Computed values

Formula & Space group & Theory & Remark & Highest phonon wavenumber at q = 0 (without LO–TO splitting) [1/cm] \\
\hline
tetragonal Ag$_2$HBr & P4/nmm, no. 129 & PBE+D3 & without LO-TO splitting & 1594 \\